Within r²SCAN, CsCuCrF₆ (P4₁) is found to have a crystallographic density Dx of 4.38 g/cm^3, a formation energy with respect to competing phases of -19 meV atom⁻¹ and an E_coh per atom of 4.22 eV/atom. Within r²SCAN, GdTa₂BeB₅ (P6₃/mmc) is found to have a crystallographic density Dx of 10.45 g/cm^3, a formation energy with respect to competing phases of 11 meV atom⁻¹, an E_coh per atom of 6.81 eV/atom and a total DOS at the Fermi energy of 0.12 per eV per atom. RuBeSi (I4mm) was studied in PBE, where its crystallographic density Dx equals 6.77 g/cm^3, its formation energy with respect to competing phases equals 55 meV atom⁻¹, its E_coh per atom equals 5.58 eV/atom and its total DOS at the Fermi energy equals 0.02 per eV per atom. Within r2SCAN+rVV10, NdTlSb2 (Pmmn) (no spin) is found to have a crystallographic density Dx of 7.91 g/cm^3 and a total DOS at the Fermi energy of 0.295 per eV per atom. Li₃Y₃Sb₄ (I-43d) was studied in r²SCAN, where its crystallographic density Dx equals 5.56 g/cm^3, its formation energy with respect to competing phases equals 290 meV atom⁻¹ and its E_coh per atom equals 3.58 eV/atom. Within PBE, LaCl (Fm-3m) is found to have a crystallographic density Dx of 5.77 g/cm^3, a formation energy with respect to competing phases of 100 meV atom⁻¹, an E_coh per atom of 4.37 eV/atom and a total DOS at the Fermi energy of 0.73 per eV per atom. SrSnS2 (P21/c) was studied in r2SCAN+rVV10, where its crystallographic density Dx equals 4.32 g/cm^3, its formation energy with respect to competing phases equals -7 meV atom⁻¹ and its E_coh per atom equals 4.40 eV/atom. Within r2SCAN+rVV10, CsPtAlO4 (Pmmn) is found to have a crystallographic density Dx of 6.58 g/cm^3, a formation energy with respect to competing phases of -28 meV atom⁻¹ and an E_coh per atom of 5.09 eV/atom. Within r2SCAN+rVV10, LuAuTe₂ (P-42₁m) is found to have a crystallographic density Dx of 9.52 g/cm^3, a formation energy with respect to competing phases of 62 meV atom⁻¹ and an E_coh per atom of 4.24 eV/atom. Within r²SCAN, Be(BF₄)F (P31c) is found to have a crystallographic density Dx of 1.76 g/cm^3, a formation energy with respect to competing phases of 17 meV atom⁻¹ and an E_coh per atom of 5.25 eV/atom. Within r²SCAN, La₂O₂(O₂) (C2/m) is found to have a crystallographic density Dx of 6.10 g/cm^3, a formation energy with respect to competing phases of -67 meV atom⁻¹ and an E_coh per atom of 6.35 eV/atom. Li2MgS2 (P-3m1) was studied in r²SCAN, where its crystallographic density Dx equals 2.12 g/cm^3, its formation energy with respect to competing phases equals 24 meV atom⁻¹ and its E_coh per atom equals 3.71 eV/atom. Within r2SCAN+rVV10, Ba₂InS₃Br (Ama2) is found to have a crystallographic density Dx of 4.29 g/cm^3 and an E_coh per atom of 4.33 eV/atom. Within r²SCAN, Rb₂PdH₂ (I4/mmm) is found to have a crystallographic density Dx of 3.92 g/cm^3, a formation energy with respect to competing phases of -21 meV atom⁻¹ and an E_coh per atom of 2.34 eV/atom. Li₂ZnSiO₄ (C222₁) was studied in r²SCAN, where its crystallographic density Dx equals 3.37 g/cm^3, its formation energy with respect to competing phases equals 15 meV atom⁻¹ and its E_coh per atom equals 5.07 eV/atom. Within PBE, Cs2Cd3Te4 (Ibam) is found to have a crystallographic density Dx of 5.05 g/cm^3 and an E_coh per atom of 2.22 eV/atom. Measurements on Cs2Cd3Te4 (phase not stated) find a density of 5.54 g/cm³. Within r²SCAN, MnRhAl2 (I4/mmm) is found to have a crystallographic density Dx of 6.44 g/cm^3, a formation energy with respect to competing phases of 53 meV atom⁻¹, an E_coh per atom of 4.66 eV/atom and a total DOS at the Fermi energy of 0.39 per eV per atom. Within PBE, LiAlSiS₄ (I-4) is found to have a crystallographic density Dx of 2.12 g/cm^3, a formation energy with respect to competing phases of 33 meV atom⁻¹ and an E_coh per atom of 4.12 eV/atom. Within PBE, MnIr₃Si (P4/nmm) is found to have a crystallographic density Dx of 15.29 g/cm^3, a formation energy with respect to competing phases of 57 meV atom⁻¹, an E_coh per atom of 6.47 eV/atom and a total DOS at the Fermi energy of 0.61 per eV per atom. Within r²SCAN, Ba₂WO₅ (P4mm) is found to have a crystallographic density Dx of 6.27 g/cm^3, a formation energy with respect to competing phases of 95 meV atom⁻¹ and an E_coh per atom of 6.14 eV/atom. Within r²SCAN, ZnV2O6 (I4/mmm) is found to have a crystallographic density Dx of 1.80 g/cm^3, a formation energy with respect to competing phases of 27 meV atom⁻¹ and an E_coh per atom of 5.40 eV/atom. Experiment gives ZnV2O6 (C2) a density of 4.38 g/cm³ (single crystal, X-ray density). MgSiH₃F₉ (R3) was studied in r²SCAN, where its crystallographic density Dx equals 2.59 g/cm^3 and its E_coh per atom equals 4.26 eV/atom. Within r²SCAN, spinel Y2MgS4 (Fd-3m) is found to have a crystallographic density Dx of 3.17 g/cm^3, a formation energy with respect to competing phases of 11 meV atom⁻¹ and an E_coh per atom of 5.30 eV/atom. Experiment gives Y2MgS4 (α, Yb3S4 type, Pnma) a density of 3.62 g/cm³ (low-temperature modification, direct density measurement). Within r²SCAN, Pb₂AlTaO₆ (Fm-3m) is found to have a crystallographic density Dx of 9.88 g/cm^3 and an E_coh per atom of 5.85 eV/atom.